{"compound": "methylated amorphous SiO2 (a model of SiOCH), with 2.8 Si-CH3 and 1.4 OH per nm², carrying the product of O-H* + Ru(EtCp)(dmpd) → O-Ru(EtCp)* + Hdmpd", "system": "reaction Ru(EtCp)* + H2 → RuH(EtCp)* + H* (with that H on an atom that held the fragment), 1.45 nm² cell", "method": "r²SCAN+rVV10", "remark": "one patch of a glass that a learned potential made; the precursor's own reaction is doubtful; the slab may have a lower form", "H-O distance at the transition state (a bond that the reaction forms) [Å]": 1.17, "Ru-H distance at the transition state (a bond that the reaction forms) [Å]": 1.76, "H-H distance at the transition state (a bond that the reaction breaks) [Å]": 1.14, "lower bound on the transition state's imaginary frequency [cm-1]": 926, "zero-point correction to the transition-state energy (relative to the separated reactants) [eV]": 0.07}